Calculated properties

1. LiFeAlH6 in P6322: r2SCAN net magnetic moment 0.00 μB/atom
2. TlCdClF2 in P4mm, #99: rev-vdW-DF2 net magnetic moment 0.00 μB/atom
3. LaMnCuSi2 in I-4m2, #119: r2SCAN net magnetic moment 0.78 μB/atom
4. LaEu2F7 in Imm2, #44: r2SCAN (remark: the magnetic order is undecided) net magnetic moment 1.40 μB/atom
5. LiMn3CrTe5 in C2/m, #12: r2SCAN net magnetic moment 0.80 μB/atom
6. RbHS in P4/nmm, #129: r2SCAN net magnetic moment 0.00 μB/atom
7. KTaF6 in Fm-3m: r2SCAN0 net magnetic moment 0.00 μB/atom
8. Cs2LiAlP2 in P-4m2, #115: r2SCAN+rVV10 net magnetic moment 0.00 μB/atom
9. AuSiAsTe in I212121: r2SCAN+rVV10 net magnetic moment 0.00 μB/atom
10. NaLuSi2O4(OH)4 in I-4: r2SCAN+rVV10 net magnetic moment 0.00 μB/atom
11. La4CdPb in P-6m2, #187: r2SCAN net magnetic moment 0.31 μB/atom
12. LiCaCo(OH)6 in P1, #1: r2SCAN+rVV10 net magnetic moment 0.00 μB/atom
13. Li2EuGeS4 in I-42m, #121: r2SCAN net magnetic moment 0.00 μB/atom
14. black ZnP2: r2SCAN net magnetic moment 0.00 μB/atom
15. Ba2AgTeO6 in I4/mmm: r2SCAN net magnetic moment 0.00 μB/atom
16. TmHf4Ni5 in Cmmm, #65: r2SCAN (remark: 4f moments left out) net magnetic moment 0.00 μB/atom
17. WMo3B2 in Fmm2, #42: r2SCAN net magnetic moment 0.00 μB/atom
18. Y2NCl3 in Ibam, #72: r2SCAN+rVV10 net magnetic moment 0.00 μB/atom
19. NdPtSn in Pnma: PBE (remark: 4f moments left out) net magnetic moment 0.00 μB/atom
20. Mg3BN3 in P4/mmm, #123: r2SCANh net magnetic moment 0.00 μB/atom
21. tephroite (Mn2SiO4): r2SCAN+U+rVV10 net magnetic moment 0.00 μB/atom
22. Ta4NbSi2B in Cc, #9: PBE net magnetic moment 0.00 μB/atom
23. CsFeO2 in Cc, #9: r2SCAN+U net magnetic moment 0.00 μB/atom
24. MnSbO3 in C2/c, #15: PBE net magnetic moment 0.80 μB/atom